Computed values

formula; space group; case; functional; mean nearest-neighbour distance [Å]; film thickness (nucleus to nucleus) [Å]; closest atom–atom distance [Å]
SnAg₂Te₃(010); #43; 6.8 Å film; PBEsol; 2.738; 4.998; 2.733